First-principles data

YSI (R-3m, #166) was studied in r2SCAN+D3(BJ), where its lowest zone-center optical phonon frequency (negative if imaginary) equals 51.66 1/cm, its mean phonon thermal conductivity κ_ph at a temperature of 300 K equals 1.913 W/(m·K), its lattice thermal conductivity perpendicular to the c axis at 300 K equals 2.555 W/(m·K), its lattice thermal conductivity κ_L along c at 300 K equals 0.629 W/(m·K) and its Tr(κ_L)/3 at 300 K with zero isotopic mass variance equals 1.917 W/(m·K).